First-principles data

| Formula | Space group | Case | Theory | Result |
|---|---|---|---|---|
| As1 K1 O2 | #166 | - | DFT (PBEsol) | electron effective mass m* 0.35 m_0 |
| rhenium tantalum arsenide ReTaAs3 | #8 | - | DFT (PBEsol) | atomic volume 17 A^3/atom |
| Ge1 Si3 W2 | #38 | -2% uniaxial strain along [100] | DFT (PBE) | ΔE vs. the undeformed cell 7.902 meV per atom; uniaxial stress (+ tensile, − compressive) -8.954 GPa |
| Ge1 Mg2 O6 Ti1 | #146 | +1.2% biaxial strain in the (0001) plane | rigid-ion Morse (force field) | ΔE vs. the undeformed cell 3.912 meV per atom; average in-plane normal stress (+ tensile, − compressive) 4.988 GPa |